GGA-PBE predicts that ordered Hf0.5Ti0.5Si2 (Amm2) (+2% uniaxial strain along [001]) has an electronic density of states near the Fermi level (within about 0.2 eV) of 0.220 states/eV per atom.
PBE0 gives RbNbO3 (rubidium niobate) (Amm2) (on the lattice of KNbO3) a calculated direct band gap of 4.688 eV.
DFT-LDA gives NiLa2SiO6 (P4/mmm) a calculated electronic band gap of 0.00 eV.
SevenNet-l3i5 (machine-learned potential) gives AlGa2P3 (P3m1) a c44 of 35.39 GPa.
SCAN predicts that IrTiO4 (I-4m2) (+2% uniaxial strain along [110]) has a calculated electronic band gap of 0.00 eV.
DFT-LDA predicts that InSb3SeTe5 (Cm) has an enthalpy of formation of -0.11 eV/atom.
GGA-PBE gives Pd2PtRuSi4 (Pm) an enthalpy of formation of -0.61 eV/atom.
SevenNet-0 (machine-learned potential) gives NiPtV (C2/c) (+1.2% biaxial strain in the (001) plane) a V/N of 13.2 A^3/atom.